Simulation summary

compound, symmetry, case, functional, remark, result
2H-TaS2, "P63/mmc, no. 194", (0001)-plane biaxial strain: +0.5%, HSE06+D3(BJ), -, density of states within about 0.2 eV of the Fermi energy 0.613 states/eV per atom; E_strained − E_unstrained 0.875 meV atom⁻¹; mean in-plane stress σ∥ (positive = tensile) 1.494 GPa
trigonal MoSiGe, "P3212, no. 153", "ε_biax = +1.5% in the (11-20) plane, all other strains zero", PET-MAD-S 1.6 (machine-learned potential), -, E_strained − E_unstrained 8.369 meV atom⁻¹; mean in-plane stress σ∥ (positive = tensile) 6.180 GPa
tetragonal Sn3MgO4, "P4mm, no. 99", 0.5 GPa, revTPSS, -, hole effective mass (harmonic mean over directions) 0.868 m_0
monoclinic Cr2V, "P21/m, no. 11", -, rMS-RPBEl, doubtful: it includes the strain energy of another functional's geometry, heat of formation 0.04 eV per atom